At the derived from the RPA on formation and cohesion (on PBEsol's orbitals) level, orthorhombic BaPd (Cmcm, No. 63) shows a RPA formation energy of the compound per Ba atom of -1.13 eV.